H_i in a melt-quenched a-InGaZnO₄ model, dT/dt = -270 K/ps during the quench (hydroxyl form, q = +1, O bound to Zn/In at 1.97/2.13 Å, next-closest O to H 1.71 Å away) was studied in r2SCAN (remark: a learned potential made the glass; this method's wavenumbers just missed their lab check), where its harmonic O-H stretching frequency equals 3313 cm^-1, its d_O-H equals 0.984 Å and its Bader atomic charge of H equals 0.60 e.